r2SCAN predicts that neutral yttrium on the scandium site (YSc) in YSc2N (#166) (36-atom supercell, referenced to the pure elements) (remark: doubtful: it includes the strain energy of another functional's geometry) has a formation energy of 0.42 eV.
PET-OMat-S (machine-learned potential) gives a neutral B interstitial in Nb2VPd9 (P4/mmm) (24-atom cell, from the pure elements) a formation energy of 0.94 eV.
optB88-vdW predicts that a neutral interstitial oxygen atom (O_i) in ordered ReSe0.5Te1.5 (#2) (36-atom supercell, referenced to the pure elements) (remark: doubtful: it includes the strain energy of another functional's geometry) has a formation energy of -0.71 eV.
LDA gives neutral rhenium on the niobium site (ReNb) (site 2 of 2) in Nb2WReSe8 (#25) (24-atom supercell, referenced to the pure elements) (remark: doubtful: it includes the strain energy of another functional's geometry) a formation energy of 1.03 eV.
r2SCAN predicts that the neutral tantalum vacancy (Vac_Ta) (site 2 of 3) in Hf2Ta3VC6 (#156) (48-atom supercell, referenced to the pure elements) has a formation energy of 5.28 eV.
r2SCAN-L predicts that a neutral silicon interstitial (Si_i) in HfCoSi (#62) (24-atom supercell, referenced to the pure elements) (remark: doubtful: it includes the strain energy of another functional's geometry) has a formation energy of 3.16 eV.
r2SCAN predicts that a neutral interstitial carbon atom (C_i) in RhZn7 (#225) (Zn-rich environment, 32 atoms per supercell) (remark: doubtful) has a formation energy of 2.89 eV.
vdW-DF2 gives the neutral zinc vacancy (VZn) (6-fold site) in CaZn2 (#194) (Zn-rich environment, 36 atoms per supercell) (remark: doubtful: it includes the strain energy of another functional's geometry) a formation energy of 1.62 eV.
r2SCAN gives the neutral zirconium vacancy (VZr) (next to 1 La and 11 Zr) in LaZr8 (#139) (Zr-rich environment, 27 atoms per supercell) a formation energy of 1.39 eV.
LDA predicts that the neutral hafnium vacancy (VHf) in HfPtNi4 (#216) (24-atom supercell, referenced to the pure elements) (remark: doubtful: it includes the strain energy of another functional's geometry) has a formation energy of 6.71 eV.
r2SCAN+SOC predicts that the neutral silicon vacancy (Vac_Si) in Nb2VSi2 (#127) (30-atom supercell, referenced to the pure elements) has a formation energy of 2.65 eV.
PBEsol gives neutral molybdenum on the selenium site (MoSe) in NbMoSeTe3 (#156) (24-atom supercell, referenced to the pure elements) (remark: doubtful: it includes the strain energy of another functional's geometry) a formation energy of 4.48 eV.
PBEsol gives the neutral chromium vacancy (VCr) in Ta2CrRu (#225) (32-atom supercell, referenced to the pure elements) a formation energy of 1.74 eV.
HSE06 predicts that the neutral gallium vacancy (VGa) (next to 2 Ga and 10 Sc) in ordered Sc3.5Ga1.5N (#65) (24-atom supercell, referenced to the pure elements) (remark: doubtful: it includes the strain energy of another functional's geometry) has a formation energy of 3.03 eV.
PBEsol gives the neutral selenium vacancy (VSe) (next to 6 Sn) in InSn3Se4 (#123) (32-atom supercell, referenced to the pure elements) a formation energy of 1.96 eV.
N12 predicts that the neutral actinium vacancy (VAc) in AcZn2PN4 (#121) (32-atom supercell, referenced to the pure elements) (remark: doubtful: it includes the strain energy of another functional's geometry) has a formation energy of 7.01 eV.
PET-OMAD-S+D3(BJ) (machine-learned potential) gives the neutral sodium vacancy (VNa) in NaAu3HfTe4 (#215) (36-atom supercell, referenced to the pure elements) a formation energy of 0.90 eV.
SevenNet-0 (machine-learned potential) predicts that the neutral titanium vacancy (VTi) (site 3 of 3) in Cr2Ti3NbN6 (#156) (48-atom supercell, referenced to the pure elements) has a formation energy of 3.59 eV.
r2SCAN+D3(BJ) predicts that the neutral zirconium vacancy (VZr) (site 1 of 2) in ZrSe2 (#194) (Se-rich environment, 36 atoms per supercell) has a formation energy of 2.44 eV.
HSE06 predicts that the neutral scandium vacancy (VSc) (next to 10 Cu and 8 Ni) in Sc2Ni5Cu5 (#47) (24-atom supercell, referenced to the pure elements) (remark: doubtful: it includes the strain energy of another functional's geometry) has a formation energy of 3.37 eV.
r2SCAN+rVV10 predicts that neutral platinum on the nickel site (PtNi) (site 3 of 3) in Fe2Pt3Ni3 (#47) (32-atom supercell, referenced to the pure elements) (remark: doubtful: it includes the strain energy of another functional's geometry) has a formation energy of 0.15 eV.
r2SCAN+rVV10 gives neutral copper on the gallium site (CuGa) in CuGaSi2O6 (#146) (40-atom supercell, referenced to the pure elements) (remark: doubtful: it includes the strain energy of another functional's geometry) a formation energy of 1.56 eV.
r2SCAN predicts that the neutral antimony vacancy (VSb) (site 7 of 7) in Ga2Al5Sb7 (#160) (42-atom supercell, referenced to the pure elements) has a formation energy of 3.98 eV.
WC gives a neutral In-on-Sb antisite in In2B2As3Sb (Cm) (48-atom cell, from the pure elements) (remark: doubtful: it includes the strain energy of another functional's geometry) a formation energy of -0.49 eV.
PET-OMat-S (machine-learned potential) gives a neutral Si vacancy (4-fold site) in NbNiSi2 (P4/nmm) (32-atom cell, from the pure elements) a formation energy of 2.59 eV.
r2SCAN+SOC gives the neutral platinum vacancy (Vac_Pt) in Nb6VPt (#139) (32-atom supercell, referenced to the pure elements) a formation energy of 4.26 eV.
AM05 predicts that the neutral ruthenium vacancy (VRu) in RuNiCu2Al4 (#38) (32-atom supercell, referenced to the pure elements) (remark: doubtful: it includes the strain energy of another functional's geometry) has a formation energy of 1.57 eV.
PBEsol predicts that a neutral Si vacancy (site 1 of 3) in Pt9NiSi5 (I-4m2) (30-atom cell, from the pure elements) has a formation energy of 2.69 eV.
PBEsol gives a neutral Fe-on-Li antisite in LiLa2FeO6 (R-3) (40-atom cell, from the pure elements) (remark: not the ground state) a formation energy of 0.65 eV.
HSE06 gives a neutral V interstitial in KVS2O8 (R-3) (36-atom cell, from the pure elements) (remark: doubtful: it includes the strain energy of another functional's geometry) a formation energy of 0.19 eV.
HSE06 gives the neutral beryllium vacancy (VBe) (12-fold site) in Be12Nb (#139) (Nb-rich environment, 52 atoms per supercell) (remark: doubtful: it includes the strain energy of another functional's geometry) a formation energy of 1.55 eV.
r2SCAN gives the neutral tellurium vacancy (VTe) (site 1 of 3) in TaW3Se5Te3 (#156) (48-atom supercell, referenced to the pure elements) (remark: doubtful: it includes the strain energy of another functional's geometry) a formation energy of 2.34 eV.